First-principles data

Q: What does RPBE//r²SCAN+rVV10 give for the etch step (*Si)3SiBr + HF(g) → (*Si)2SiBrF + *SiH (HF breaking the Si-Si back bond) on Br/Si(111) at a coverage of one Br on every top-layer Si atom (1.15 nm² cell) (remark: r2SCAN+rVV10 missed its lab check on barriers; a higher saddle may lie on the way; other bonds change too)?
A: The activation barrier (from the adsorbed state) is 2.95 eV and the transition-state energy (relative to the separated reactants) is 2.95 eV.

Q: What does r2SCAN give for the P–N complex (PSi–NO) in ZrSiO4 in I4_1/amd (in its lowest form at each charge) (remark: not checked against measurements)?
A: The relaxation volume (charge +1, Fermi level at the valence band top) is 0.5 Å³ and the relaxation volume (charge +1, Fermi level at the conduction band bottom) is 4.9 Å³.

Task: estimate the binary-encounter-Bethe (BEB) theory on Hartree-Fock orbitals with an ωB97M-V threshold result for gaseous SeCl(NEt2) (name: chloro(diethylamido)selenium) (remark: this method missed its lab check).
Answer: peak total electron-impact ionization cross section 19.6 Å²

Task: estimate the RPBE on r²SCAN geometries result for vacancy-mediated migration of La in Nb4N3 in I4/mmm (on Nb's site, paired with a vacancy of Nb) (remark: not checked against measurements; activation energies built on it missed their lab check).
Answer: migration barrier (within the (001) plane) 3.09 eV, upper bound on the migration barrier (in all three dimensions) 4.29 eV and top of the highest hop in which the guest moves (above the lowest guest-vacancy pair) 2.82 eV

Q: What does r²SCAN+rVV10 give for the reaction 1/2 Cl2(g) → Cl(surface) on initially bare Ge(100), with buckled dimers (p(2×2)), after adsorbing 9.4 Cl per nm² (1.28 nm² cell) (remark: this method missed its lab check on metals; a rebuilt layer, which a real surface needn't reach)?
A: The mean reaction energy (from zero up to this coverage) is -1.92 eV and the mean reaction energy (from 7.8 per nm² up to this coverage) is -1.60 eV.

Q: What does rev-vdW-DF2 give for an ordered monolayer of the alkyne C12H5F17 (R-C≡CH → RCC* + ½ H2, R = 1H,1H,2H,2H-perfluorodecyl) on bare Ag(111) (2.78 molecules per nm², 1 per cell) (remark: this kind of calculation missed its lab check)?
A: The monolayer thickness (from the uncoated surface's top atom to the molecules', not counting H) is 12.2 Å.

Task: estimate the ωB97M-V/SMD//B3LYP-D4 result for NH3-facilitated water attack on cluster-modeled SiGe (Si(GeH3)2(OH)-GeH3) with Si-Ge bond rupture in an aqueous medium (3 further explicit waters, etchant at 1 mol/L, direct path with no adduct) (remark: this method missed its lab check).
Answer: Gibbs energy of the reactant complex relative to the separated reactants (25 °C) 19.4 kJ/mol, Gibbs energy of the first transition state relative to the separated reactants (Si-O forms, Si-Ge breaks and H transfer, 25 °C) 56.4 kJ/mol, Gibbs energy of the intermediate relative to the separated reactants (with the bond broken and a new group on the center, 25 °C) 18.1 kJ/mol, Gibbs energy of the second transition state relative to the separated reactants (H transfer, 25 °C) 32.2 kJ/mol and Gibbs energy of the product complex relative to the separated reactants (25 °C) -60.0 kJ/mol

Task: estimate the r²SCAN+rVV10 result for Be-substituted polar orthorhombic Hf0.5Zr0.5O2 with Be on 3.12% of cation sites and 1.56% of the O sites vacant to compensate it ((001) film at 0% biaxial strain, one quasi-random Zr16Hf15BeO63 cell, uniform polarization reversal through the tetragonal structure) (remark: the tetragonal structure is distorted).
Answer: mean travel of the anions relative to the cations 0.484 Å and effective charge of an anion over its travel -2.00 e